Simulation summary

According to r²SCAN ΔSCF on r²SCAN+rVV10 geometries, a surface O atom (bonded to Hf, and to Mo of the adsorbate; 0.8 Å below the adsorbate-free surface's top heavy atom) beside intact adsorbed MoF6 on amorphous HfO2 with a surface OH density of 6.7 nm⁻² (adsorbed at an areal density of 0.84/nm²) (remark: its lab check passed, but had no case like this; one small patch, and a learned potential made the glass; partly dissociated, with a bond stretched by over 18%; a bond of the surface opens) has an initial-state part of the O 1s shift (relative to the substrate's own line) of 1.81 eV. According to r²SCAN ΔSCF on r²SCAN+rVV10 geometries, a surface O atom (bonded to O and 3 Zr; 2.5 Å below the adsorbate-free surface's top heavy atom; O-O 1.48 Å, O-Zr 2.20 to 2.68 Å) beside reacted F2 (split into 2 × F (on Zr)) on bare monoclinic ZrO2(-111) (coverage 0.75 per nm²) (remark: its lab check passed, but had no case like this; other products may be lower) has an initial-state part of the O 1s shift (relative to the substrate's own line) of 1.93 eV. According to r²SCAN ΔSCF on r²SCAN+rVV10 geometries, an O atom (bonded to O and Al of the surface) of reacted atomic O (turned into HO2 (with OH from the slab, on Al)) on amorphous Al2O3 with 7.2 OH per nm² (coverage 0.90 per nm²) (remark: not checked against measurements; one small patch, and a learned potential made the glass; the surface is metastable, as it has a lower form; other products may be lower) has an initial-state part of the O 1s shift (relative to O bonded to 2 H in gaseous H2O) of -0.01 eV. At the r²SCAN ΔSCF on r²SCAN+rVV10 geometries level, a surface O atom (bonded to 5 La; 2.0 Å below the adsorbate-free surface's top heavy atom) beside the adsorbed product of the step HfCl4 → HfCl3* + Cl* on bare hexagonal La2O3(0001) surface (adsorbed at an areal density of 0.83/nm²) (remark: its lab check passed, but had no case like this; the substrate's O line converged slowly; the product may have lower forms) shows an initial-state part of the O 1s shift (relative to the substrate's own line) of -0.11 eV. According to PBEsol ΔSCF on HSE06 geometries, an O atom (bonded to 3 Al at 1.78 to 1.82 Å; 2.9 Å from the defect's centre; 1.5 Å into the amorphous Al2O3 from the interface) at an O vacancy with added N (charge 0; spin moment 1 μB; 0.6 Å into the amorphous InGaZnO4 from the interface) in a stack of all-amorphous Al2O3-on-InGaZnO4 stack (remark: atoms' shifts narrowly missed their lab check; one small model of the interface; the band offset between the layers probably has the wrong sign) has an initial-state part of the O 1s shift (relative to the mean line inside the amorphous InGaZnO4 without the defect) of -0.23 eV and a final-state (screening) part of the O 1s shift (relative to the mean line inside the amorphous InGaZnO4 without the defect) of 1.34 eV. According to r²SCAN ΔSCF on r²SCAN+rVV10 geometries, an O atom (in C5MoO5; bonded to C; one of 3 alike) of the adsorbed product of the step Mo(CO)6 → Mo(CO)5* + CO* on bare W(110) (coverage 0.88 per nm²) (remark: not checked against measurements; the product may have lower forms) has an initial-state part of the O 1s shift (relative to O bonded to C in gaseous hexacarbonylmolybdenum, after adding the adsorbate-free surface's work function) of -0.21 eV. According to r²SCAN ΔSCF on r²SCAN+rVV10 geometries, an O atom (in C4H10AlO4; bonded to O and Al) of the adsorbed product of the step O-AlMe(OiPr)* + O3 → O-Al(OiPr)(OOOMe)* (earlier: AlMe2(OiPr) monomer binds at O-H and loses Me as CH4) on α-cristobalite SiO2 (101) with silanol number αOH = 4.9 nm⁻² (single silanols) (adsorbed at an areal density of 0.61/nm²) (remark: not checked against measurements; the product may have lower forms) has an initial-state part of the O 1s shift (relative to O bonded to O in gaseous O3) of -1.83 eV. According to PBEsol ΔSCF on HSE06 geometries, an O atom (bonded to 2 Si at 1.63 to 1.66 Å with an angle of 130°; 3.4 Å from the defect's centre; 0.8 Å into the amorphous SiO2 from the interface) at a Si dangling bond (backed by two Si and one Ge) (charge 0; spin moment 1 μB; 0.8 Å into the Si0.5Ge0.5 from the interface) in a stack of SiO2 on Si0.5Ge0.5(001) strained to Si (remark: atoms' shifts narrowly missed their lab check; one small model of the interface; the alloy is an ordered stand-in) has an initial-state part of the O 1s shift (relative to the same atom without the defect) of -0.01 eV and a final-state (screening) part of the O 1s shift (relative to the same atom without the defect) of -0.06 eV. At the PBEsol ΔSCF on HSE06 geometries level, an O atom (bonded to 2 Si at 1.64 to 1.67 Å with an angle of 120°; 1.5 Å from the defect's centre; 0.2 Å into the Si from the interface) at a Si vacancy (charge -1; spin moment 1 μB; 1.0 Å into the Si from the interface) in a stack of SiO2/Si(110) stack (remark: atoms' shifts narrowly missed their lab check; one small model of the interface) shows an initial-state part of the O 1s shift (relative to the same atom without the defect) of -0.15 eV and a final-state (screening) part of the O 1s shift (relative to the same atom without the defect) of -0.09 eV. According to r²SCAN ΔSCF on r²SCAN+rVV10 geometries, an O atom (in ClMoO2; bonded to Mo; one of 2 alike) of the adsorbed product of the step N-H* + MoO2Cl2 → N-MoO2Cl* + HCl on Si(100)-2×1 surface saturated with H–Si–Si–NH2 dimers, all oriented the same way within a row (adsorbed at an areal density of 0.85/nm²) (remark: not checked against measurements; the product may have lower forms) has an initial-state part of the O 1s shift (relative to O bonded to Mo in gaseous MoO2Cl2) of -1.42 eV. At the PBEsol ΔSCF on HSE06 geometries level, an O atom (bonded to 2 Si at 1.64 Å with an angle of 157°; 1.6 Å from the defect's centre; 0.2 Å into the Si from the interface) at a Si dangling bond (backed by two Si and one O) (charge 0; spin moment 1 μB; 0.6 Å into the Si from the interface) in a stack of HfO2 on Si(001) (remark: atoms' shifts narrowly missed their lab check; one small model of the interface; includes this model's interface dipole) shows an initial-state part of the O 1s shift (relative to the mean line inside the amorphous HfO2 without the defect) of 0.49 eV and a final-state (screening) part of the O 1s shift (relative to the mean line inside the amorphous HfO2 without the defect) of 0.02 eV. At the PBEsol ΔSCF on HSE06 geometries level, an O atom (bonded to 2 Si at 1.64 to 1.65 Å with an angle of 141°; 4.1 Å from the defect's centre; 0.1 Å into the Si from the interface) at a Si dangling bond (backed by three Si) (charge 0; spin moment 1 μB; 0.7 Å into the Si from the interface) in a stack of HfSiO4/Si(001) stack (remark: atoms' shifts narrowly missed their lab check; one small model of the interface) shows an initial-state part of the O 1s shift (relative to the same atom without the defect) of 0.01 eV and a final-state (screening) part of the O 1s shift (relative to the same atom without the defect) of 0.00 eV. According to PBEsol ΔSCF on HSE06 geometries, an O atom (bonded to 3 Al at 1.85 to 1.90 Å; 2.4 Å from the defect's centre; 1.3 Å into the amorphous Al2O3 from the interface at the N face (000-1) of Al0.25Ga0.75N) at an O vacancy (charge +1; spin moment 1 μB; 3.2 Å into the amorphous Al2O3 from the interface at the N face (000-1) of Al0.25Ga0.75N) in a stack of Al2O3 layer on the (0001) surface of Al0.25Ga0.75N (remark: atoms' shifts narrowly missed their lab check; one small model of the interface; the glass has partly ordered) has an initial-state part of the O 1s shift (relative to the same atom without the defect) of 0.64 eV and a final-state (screening) part of the O 1s shift (relative to the same atom without the defect) of -0.14 eV. According to r²SCAN ΔSCF on r²SCAN+rVV10 geometries, a surface O atom (bonded to O and 3 Ti; 0.5 Å below the adsorbate-free surface's top heavy atom; one of 2 alike) beside reacted F2 (split into 2 × F (on Ti)) on clean anatase-TiO2(101) slab (adsorbed at an areal density of 0.86/nm²) (remark: its lab check passed, but had no case like this; other products may be lower) has an initial-state part of the O 1s shift (relative to the substrate's own line) of 2.05 eV. At the r²SCAN ΔSCF on r²SCAN+rVV10 geometries level, an O atom (bonded to C and Si; one of 2 alike) of intact adsorbed Si(OEt)4 on (0001) face of ruthenium with 25% of its hcp hollows filled by oxygen in a 2×2 superstructure (adsorbed at an areal density of 0.99/nm²) (remark: not checked against measurements) shows an initial-state part of the O 1s shift (relative to O bonded to C and Si in gaseous Si(OEt)4, after adding the adsorbate-free surface's work function) of 1.77 eV. At the r²SCAN ΔSCF on r²SCAN+rVV10 geometries level, a surface O atom (bonded to C of the adsorbate; 3.5 Å above the adsorbate-free surface's top heavy atom) beside reacted CF2 (split into CO (with O from the slab, on Mg) and 2 × F (on Mg)) on clean MgO(100) surface (adsorbed at an areal density of 0.71/nm²) (remark: its lab check passed, but had no case like this; other products may be lower) shows an initial-state part of the O 1s shift (relative to the substrate's own line) of 4.14 eV.